compound & case & theory & remark & result \\
\hline
RhF3 adsorbed on the Cl-precovered (3.0 nm⁻²), Al/Rh-terminated RhAl(110) surface & 1.01 nm² cell & r2SCAN+rVV10//rev-vdW-DF2 & the same calculation in rev-vdW-DF2 missed its lab check on clean surfaces & binding energy to the surface (negative if bound) -5.95 eV \\
SiF4 adsorbed on bare Al(111) & coverage 0.91 per nm², intact & r2SCAN+rVV10 & this method missed its lab check & ΔE_ads (negative means binding) -0.21 eV \\